Calculated properties

Q: What does PET-MAD-S 1.6 (machine-learned potential) give for a neutral Te-on-Hg antisite defect (site 2 of 5) in monoclinic CdHg₅STe₅ (Cm) (36-atom simulation cell, with respect to the elemental phases)?
A: The formation energy is 1.57 eV.

Q: What does MACE-MPA-0 (machine-learned potential) give for a neutral H vacancy defect (1-fold site) in tetragonal H₅K₃Mn (I4/mcm) (36-atom simulation cell, with respect to the elemental phases) (remark: not the ground state)?
A: The formation energy is 0.83 eV.

Task: estimate the SOGGA result for a neutral Ag vacancy defect (site 3 of 7) in orthorhombic Ag₁₄AuZn (Amm2) (32-atom simulation cell, with respect to the elemental phases) (remark: doubtful: it includes the strain energy of another functional's geometry).
Answer: formation energy 1.17 eV

Task: estimate the HSE result for a neutral Se vacancy defect (5-fold site) in rhombohedral Ba₃La₃MgSe₈ (R3̄m) (30-atom simulation cell, with respect to the elemental phases) (remark: doubtful: it includes the strain energy of another functional's geometry).
Answer: formation energy 4.85 eV

Task: estimate the optB88-vdW result for a neutral Mo vacancy defect (site 1 of 3) in trigonal Mo₃S₇TaTe (P3m1) (36-atom simulation cell, with respect to the elemental phases) (remark: doubtful: it includes the strain energy of another functional's geometry).
Answer: formation energy 3.35 eV

Task: estimate the MACE-MPA-0 (machine-learned potential) result for a neutral Hf vacancy defect in cubic Hf₂IrMn (Fm3̄m) (32-atom simulation cell, with respect to the elemental phases).
Answer: formation energy 3.51 eV

Q: What does HSE give for a neutral Ru-on-Al antisite defect (8-fold site) in tetragonal Al₃Fe₂Ru (P4/mmm) (24-atom simulation cell, with respect to the elemental phases) (remark: doubtful: it includes the strain energy of another functional's geometry)?
A: The formation energy is 0.01 eV.

Q: What does PET-OMat-S (machine-learned potential) give for the neutral Ru self-interstitial in tetragonal Ba₂N₂Ru (I4/mmm) (25-atom simulation cell, with respect to the elemental phases)?
A: The formation energy is 2.28 eV.

Task: estimate the r²SCAN result for a neutral In-on-Al antisite defect (site 2 of 7) in monoclinic Al₇As₂InP₆ (Cm) (32-atom simulation cell, with respect to the elemental phases).
Answer: formation energy 0.75 eV

Q: What does optB88-vdW give for a neutral C vacancy (next to 3 Cr and 3 Ta) in TaCr3Al2C2 (P3m1) (32-atom cell, from the pure elements) (remark: doubtful: it includes the strain energy of another functional's geometry)?
A: The formation energy is 1.20 eV.

Task: estimate the r²SCAN result for a neutral Mo-on-W antisite defect (site 1 of 3) in trigonal MoN₅TaW₃ (P3m1) (40-atom simulation cell, with respect to the elemental phases).
Answer: formation energy -0.52 eV

Q: What does GGA-PBEsol give for a neutral Ga-on-Si antisite defect in trigonal CdGa₂O₆Si (P3̄m1) (40-atom simulation cell, with respect to the elemental phases) (remark: doubtful)?
A: The formation energy is 2.14 eV.

Task: estimate the MS0 result for the neutral Se self-interstitial in tetragonal CsNaSe (P4/nmm) (24-atom simulation cell, with respect to the elemental phases) (remark: doubtful: it includes the strain energy of another functional's geometry).
Answer: formation energy 0.51 eV

Task: estimate the TM result for a neutral Al vacancy defect (site 1 of 3) in tetragonal Al₈PdTi₂ (P4/mmm) (44-atom simulation cell, with respect to the elemental phases) (remark: doubtful: it includes the strain energy of another functional's geometry).
Answer: formation energy 1.59 eV

Q: What does rVV10 give for a neutral W-on-S antisite (site 5 of 6) in TaWS3Te (P1) (24-atom cell, from the pure elements)?
A: The formation energy is 4.22 eV.

Task: estimate the DFT-LDA result for a neutral Zn-on-Cd antisite defect in orthorhombic CdS₃SeZn₃ (Amm2) (32-atom simulation cell, with respect to the elemental phases) (remark: doubtful: it includes the strain energy of another functional's geometry).
Answer: formation energy -0.28 eV

Task: estimate the r2SCAN-L result for a neutral Nb vacancy defect (site 2 of 2) in monoclinic Ca₂Nb₃O₈ (C2/m) (26-atom simulation cell, with respect to the elemental phases) (remark: doubtful: it includes the strain energy of another functional's geometry).
Answer: formation energy 0.30 eV

Task: estimate the HSE result for a neutral Pt vacancy defect (4-fold site) in tetragonal Ba₂Ge₄IrPt₃ (P4̄m2) (30-atom simulation cell, with respect to the elemental phases) (remark: doubtful: it includes the strain energy of another functional's geometry).
Answer: formation energy 1.46 eV

Task: estimate the HSE result for a neutral Ga vacancy defect in rhombohedral Al₄Ga₃P₇ (R3) (28-atom simulation cell, with respect to the elemental phases).
Answer: formation energy 5.22 eV

Task: estimate the PET-OMat-S (machine-learned potential) result for a neutral Ga vacancy (4-fold site) in Ba2Sr3InGa5 (P-6m2) (33-atom cell, from the pure elements).
Answer: formation energy 1.48 eV

Task: estimate the HSE result for a neutral O interstitial in Ru5Co (R32) (24-atom cell, Ru-rich) (remark: doubtful: it includes the strain energy of another functional's geometry).
Answer: formation energy 0.92 eV

Q: What does MACE-MPA-0 (machine-learned potential) give for a neutral As vacancy defect in hexagonal As₃Ga₃Y₁₀ (P6̄2m) (32-atom simulation cell, with respect to the elemental phases)?
A: The formation energy is 3.96 eV.

Task: estimate the GGA-PBEsol result for neutral Ar in an interstitial position in orthorhombic CuPPtS₂ (Cmc2₁) (30-atom simulation cell, with respect to the elemental phases).
Answer: formation energy 4.88 eV

Task: estimate the r²SCAN result for a neutral Sc vacancy defect (site 2 of 2) in tetragonal Pd₁₂Sc₃Sn (P4/mmm) (32-atom simulation cell, with respect to the elemental phases).
Answer: formation energy 5.14 eV

Task: estimate the r2SCAN+SOC result for the neutral Rb self-interstitial in cubic CdF₆LiRb₂ (Fm3̄m) (40-atom simulation cell, with respect to the elemental phases) (remark: doubtful: it includes the strain energy of another functional's geometry).
Answer: formation energy -1.69 eV

Q: What does TM give for a neutral Ga-on-Pd antisite in LaPdGaN (P4/nmm) (32-atom cell, from the pure elements) (remark: doubtful: it includes the strain energy of another functional's geometry)?
A: The formation energy is 0.41 eV.

Task: estimate the SCAN+rVV10 result for a neutral Ge vacancy defect (site 3 of 4) in orthorhombic ordered Sn₀.₁₂₅Ge₀.₇₅Si₀.₁₂₅ (Amm2) (32-atom simulation cell, with respect to the elemental phases) (remark: doubtful: it includes the strain energy of another functional's geometry).
Answer: formation energy 3.00 eV

Q: What does PET-OMAD-S (machine-learned potential) give for the neutral C self-interstitial in trigonal CGe₁₄Sn (P3m1) (48-atom simulation cell, with respect to the elemental phases)?
A: The formation energy is 0.37 eV.

Q: What does GGA-PBEsol give for the neutral As self-interstitial in tetragonal AsCaNi₂Si (I4mm) (25-atom simulation cell, with respect to the elemental phases)?
A: The formation energy is 3.42 eV.

Q: What does r²SCAN give for a neutral O vacancy (site 1 of 4) in MgCd3Zn2O6 (R3) (24-atom cell, from the pure elements)?
A: The formation energy is 2.50 eV.

Task: estimate the mBEEF result for a neutral Hf vacancy defect in cubic Fe₄HfTa (F4̄3m) (24-atom simulation cell, with respect to the elemental phases) (remark: doubtful: it includes the strain energy of another functional's geometry).
Answer: formation energy 3.69 eV

Q: What does r²SCAN give for a neutral Sr-on-Ba antisite defect in cubic ordered Ba₀.₅Sr₀.₅Al₂ (F4̄3m) (24-atom simulation cell, with respect to the elemental phases)?
A: The formation energy is -0.25 eV.